First-principles data

With PET-OMAD-S (machine-learned potential), we obtain for cubic YCu₄In (F4̄3m, cubic) a G_VRH of 50.54 GPa, a Young's modulus (Voigt–Reuss–Hill average) of 130.1 GPa, a C11 of 152.8 GPa, a C12 of 76.12 GPa, a C44 of 60.83 GPa and a Poisson's ratio ν_H in the Hill approximation of 0.287.
With DFT (PBEsol), we obtain for trigonal SrCa₂F₆ (P3̄1m, trigonal) a G_VRH of 22.94 GPa, a Young's modulus (Voigt–Reuss–Hill average) of 60.44 GPa, a C11 of 103.3 GPa, a C12 of 53.35 GPa and a C13 of 47.02 GPa.